Task: estimate the HSE06 result for neutral antisite Ge on the Si sublattice ($\mathrm{Ge_{Si}}$) in tetragonal MoGeSi (P4/nmm) (24-site supercell).
Answer: density of electronic states g(E) within roughly 0.4 eV on either side of the Fermi level 0.091 states/eV per atom

Task: estimate the r²SCAN result for substitutional Zn on the Ni site ($\mathrm{Zn_{Ni}}$) (site 2 of 3) in orthorhombic MnFe$_3$PtNi$_3$ (Imm2) (x_Zn = 8.33%).
Answer: density of electronic states g(E) within roughly 0.4 eV on either side of the Fermi level 0.646 states/eV per atom, spin polarization near the Fermi level -53.07 %, net magnetic moment of the simulation cell (spin only) 56.44 μB and highest spin magnetic moment among all atomic sites 3.479 μB

Task: estimate the HSE06 result for Y4AgSeS2 (P2/m).
Answer: density of electronic states g(E) within roughly 0.4 eV on either side of the Fermi level 0.451 states/eV per atom

Task: estimate the r²SCAN+SOC result for Ti2Ni2Ag (P4/mbm).
Answer: density of electronic states g(E) within roughly 0.4 eV on either side of the Fermi level 0.747 states/eV per atom

Task: estimate the v2-sregTM result for h-TiAl$_2$.
Answer: density of electronic states g(E) within roughly 0.4 eV on either side of the Fermi level 0.477 states/eV per atom

Q: What does r²SCAN+rVV10 give for a neutral V-on-Ta antisite in Ta2VW3 (P4/mmm) (24-atom cell)?
A: The density of electronic states g(E) within roughly 0.4 eV on either side of the Fermi level is 0.789 states/eV per atom.

Task: estimate the PBEsol result for substitutional In on the Ga site ($\mathrm{In_{Ga}}$) in orthorhombic Mg$_6$ZnGa (Amm2) (1/8 substitution).
Answer: density of electronic states g(E) within roughly 0.4 eV on either side of the Fermi level 0.387 states/eV per atom

Q: What does revTPSS give for Mg4TeSeS10 (P-1, no. 2)?
A: The density of electronic states g(E) within roughly 0.4 eV on either side of the Fermi level is 0.250 states/eV per atom.

Q: What does LDA give for orthorhombic Mg$_3$Ga (Pmmn) (remark: doubtful)?
A: The density of electronic states g(E) within roughly 0.4 eV on either side of the Fermi level is 0.400 states/eV per atom.

Task: estimate the MN15-L result for substitutional As on the Ge site ($\mathrm{As_{Ge}}$) (site 1 of 3) in tetragonal Ba$_2$Mg$_3$AlGe$_4$ (P$\bar{4}$m2) (x_As = 25%).
Answer: density of electronic states g(E) within roughly 0.4 eV on either side of the Fermi level 0.211 states/eV per atom

Q: What does LDA give for a neutral vacancy on the Se sublattice ($\mathrm{v_{Se}}$) (site 1 of 4) in monoclinic MoVS$_2$Se$_2$ (Pm) (24-site supercell)?
A: The density of electronic states g(E) within roughly 0.4 eV on either side of the Fermi level is 0.260 states/eV per atom, the net magnetic moment of the simulation cell (spin only) is 0.000 μB and the highest spin magnetic moment among all atomic sites is 0.000 μB.

Task: estimate the r²SCAN result for neutral antisite Sc on the Ni sublattice ($\mathrm{Sc_{Ni}}$) in cubic MgScNi$_4$ (F$\bar{4}$3m) (24-site supercell).
Answer: density of electronic states g(E) within roughly 0.4 eV on either side of the Fermi level 0.674 states/eV per atom

Task: estimate the HSE06 result for a neutral vacancy on the Mo sublattice ($\mathrm{V_{Mo}}$) in orthorhombic Ti$_3$MoSi$_4$ (Pmmm) (32-site supercell).
Answer: density of electronic states g(E) within roughly 0.4 eV on either side of the Fermi level 0.461 states/eV per atom

Q: What does r²SCAN+D3(BJ)-ATM give for a neutral vacancy on the Zr sublattice ($\mathrm{V_{Zr}}$) (site 1 of 3) in tetragonal Zr$_5$TaZn$_4$ (P4/mmm) (40-site supercell)?
A: The density of electronic states g(E) within roughly 0.4 eV on either side of the Fermi level is 0.839 states/eV per atom.

Q: What does r²SCAN give for substitutional Pt on the Cu site ($\mathrm{Pt_{Cu}}$) in cubic Cu$_3$SbS$_4$ (P$\bar{4}$3m) (1/12 substitution)?
A: The density of electronic states g(E) within roughly 0.4 eV on either side of the Fermi level is 0.371 states/eV per atom.

Task: estimate the HSE06 result for a neutral vacancy on the Sn sublattice ($\mathrm{V_{Sn}}$) in tetragonal Sc$_6$AlSn (P4/mmm) (32-site supercell).
Answer: density of electronic states g(E) within roughly 0.4 eV on either side of the Fermi level 1.206 states/eV per atom